Within N12, a (100)-oriented InLaOSe2 surface in #129 (film thickness 8.2 Å) is found to have a calculated VBM–CBM gap of 1.4 eV.
CdBa2 in #139 was studied in HISS, where its calculated VBM–CBM gap equals 0.0 eV.